First-principles data

At the r2SCAN-D4//ωB97X-D3(BJ) level, gaseous tBu (name: tert-butyl radical) (remark: this method's mean absolute error is over its lab check's limit; the ion is at best metastable) shows an EA_adiab of -0.23 eV. According to RPBE ΔSCF on r2SCAN+rVV10 geometries, a surface Rh atom (bonded to 9 Rh, and to O of the adsorbate; level with the adsorbate-free surface's top heavy atom; one of 3 alike) beside intact adsorbed OH on clean (111) surface of rhodium (1.01 nm⁻² coverage) has a BE(Rh 3d5/2) relative to the Fermi edge with single-line experimental calibration of 306.90 eV and a Rh 3d5/2 BE shift from the substrate signal of -0.32 eV. According to HSE06-D3(BJ)//r2SCAN+rVV10, the etch step (*N)2(*NH)SiF + H2O(g) → (*N)2SiF(OH)···*NH2 (H2O adding across the Si-N back bond (to *NH); biaxially strained by -2%) on β-Si3N4(0001) surface with 6.0 NH2 groups and 6.0 NH groups per nm² (simulation cell of 1.44 nm²) (remark: r2SCAN+rVV10 missed its lab check on barriers) has an E_act (adsorbed reactants → TS) of 1.85 eV, an E(TS) − E(separated reactants) of 1.43 eV and a reverse barrier of 0.71 eV. According to RPBE on rescaled r2SCAN geometries, interstitial hydrogen in titanium carbide [Fm-3m] (most favorable position, H 1-fold coordinated by C, with respect to H in gaseous H2) (remark: not checked against measurements) has an E_sol (no ZPE) of 1.07 eV and a heat of solution with the ZPE correction calculated in r2SCAN of 1.24 eV. At the HSE06 level, interstitial Ar in ferroelectric LiTaO3 [R3c] (with the pure elements as reservoirs) (remark: a lower state may be missing; the guest may have taken a host atom's site; not checked against measurements) shows an E_form (E_F at midgap) of 4.98 eV, an energetically most favorable charge state, Fermi level halfway between VBM and CBM of 0.00 e, an E_form at the VBM (q = +4) of -1.36 eV, an E_form at the VBM (q = +3) of -0.09 eV, an E_form at the VBM (q = +2) of 1.39 eV and an E_form at the VBM (q = 0) of 4.98 eV. At the PBE0-D3(BJ)//ωB97X-D3(BJ) level, the dissociative attachment process e + RuFCl → Cl⁻ + RuF in the gas phase (remark: not checked against measurements) shows a reaction threshold energy from thermochemistry at 0 K of 0.79 eV. According to ωB97M-V//ωB97X-D3(BJ), the gas-phase dissociative ionization e⁻ + AlMe(CF3) → Al(CF3)⁺ + CH3 + 2 e⁻ (remark: not checked against measurements) has a reaction threshold energy from thermochemistry at 0 K of 10.33 eV. At the scalar-relativistic Hartree-Fock level, an isolated system of one neutral boron atom and one neutral magnesium atom (lowest-energy state found, zero impact parameter, as a function of c.m. collision energy) (remark: not checked against measurements) shows an internuclear separation at closest approach for E = 1000 eV of 0.2477 Å and an internuclear separation at closest approach for E = 3000 eV of 0.133 Å. According to r2SCAN with semicore states, a Ga atom (bonded to 4 O at 1.83 to 1.88 Å) in amorphous InGaZnO_x (In/Ga/Zn molar ratio 3/1/1) (pristine structure from quench run 2) (remark: such values missed their lab check; a learned potential made the glass) has a ⁷¹Ga quadrupole coupling constant (C_Q) of 22.4 MHz. According to LDA, rutile TiO2 with 2 Al_Ti and 1 V_O per 8-f.u. cell (lowest arrangement found, (101) film strained 50% of the way to the lattice of SnO2, space group P1, the ideal rutile cell's axes, single domain at 0 K and fixed strain) (remark: the same calculation in r2SCAN+rVV10 missed its lab check; the cell is polar, so this may be a frozen ferroelectric's response; undoped rutile TiO2 comes out much too soft) has a through-thickness large-signal dielectric constant κ for a ±1 MV/cm field swing of 64.6, an electric-field-induced polarisation at 1 MV/cm along the stiffer of the two film-normal directions of 5.53 μC cm⁻² and an out-of-plane energy storage density at 1 MV/cm (stiffer polarity) of 2.71 J/cm³. At the HSE06 level, interstitial hydrogen in anatase (titanium dioxide) (lowest-energy configuration for each charge state) (remark: an unsure charge correction; not checked against measurements) shows a change in charged-state formation energy at E_F = VBM, q = +1, hydrostatic ΔV/V = +1.5% of -54 meV, a change in defect formation energy at +2% biaxial strain in the (001) plane for charge state +1, with the Fermi level at the VBM of -84 meV and a change in defect formation energy at +1% strain under uniaxial stress along [100] for charge state +1, most favorable orientation, Fermi level at the VBM of -28 meV. According to LDA, zinc blende ZnO with In on 4.17% of the cation sites and compensating vacancies on 2.08% of the cation sites (stress-free, one quasi-random Zn45In2O48 cell) (remark: not checked against measurements) has a relative energy with respect to the wurtzite phase of 15.0 meV per formula unit. According to ωB97X-D3(BJ), gaseous SnCl2(py)⁻ (doublet, anion of: dichloro(pyridine)tin) has a Sn–Cl distance (center to ligand) of 2.450 Å, a Sn–N separation of 2.135 Å, a θ(Cl–Sn–Cl) of 94 deg and a θ(Cl–Sn–N) of 94 deg. At the r2SCAN on r2SCAN+rVV10 geometries level, a surface Ru atom (bonded to O and 9 Ru, and to C of the adsorbate; 1.0 Å below the adsorbate-free surface's top heavy atom) beside intact adsorbed AlMe3 on (2×2)-O_hcp/Ru(0001) at θ_O = 0.25 (0.99 nm⁻² coverage) (remark: partly dissociated, with a bond stretched by over 18%; at best metastable, as a reacted form is lower) shows a Bader atomic charge q(Ru) in the electronic ground state of 0.18 e and a Bader charge of Ru with the core hole (hole charge included) of -0.12 e. At the r2SCAN+rVV10 level, a free-standing (10-11) film of 4 cation layers cut from hexagonal (P-3m1) La2O3 (indexed on a 3.9 × 3.9 × 6.1 Å cell, bare) (remark: not checked against measurements) shows an effective coordination number (ECoN) of cation layer 1, counted from the surface (average of the two surfaces) of 4.7 and an effective coordination number (ECoN) of cation layer 2, counted from the surface (average of the two surfaces) of 6.2. At the HSE06 + transition-state theory with a kT/h prefactor level, a Si dangling bond (backed by three Si, a centre of the Pb family) near the interface of interface model 4 of SiO2 on Si(001) (1.3 Å into the Si from interface 1, total charge 0, reaction: Si• + H2 → Si-H + H) (remark: one path at one site in one model; the released atom ends up bonded, not free; this method missed its lab check) shows a common logarithm of the forward rate coefficient in s⁻¹, with zero-point correction, at 125 °C of 7.0, a common logarithm of the forward rate coefficient in s⁻¹, with zero-point correction, at 400 °C of 9.7, a log10(k_rev/s⁻¹) with zero-point energy correction at 125 °C of 8.8 and a log10(k_rev/s⁻¹) with zero-point energy correction at 400 °C of 10.7.